{"compound": "CdTe", "system": "F_Te center, q = +1, C2v", "method": "r2SCAN meta-GGA", "mean distance from F to 2 Cd neighbours (for the defect's F, 64-site cell, one k-point) [Å]": 2.212, "net spin moment [μB]": 0}